First-principles data

compound  system  functional  remark  ground-state Zr partial charge from intrinsic atomic orbitals [e]
a-ZrO₂ on a-Al₂O₃  Zr atom (bonded to 7 O at 2.06 to 2.45 Å; 2.1 Å from the defect's centre; 0.5 Å into the amorphous ZrO2 from the interface) at an O vacancy (charge +2; 0.6 Å into the amorphous ZrO2 from the interface) in a stack  hybrid DFT (HSE06)  one small model of the interface; includes a wider rearrangement of the stack  1.67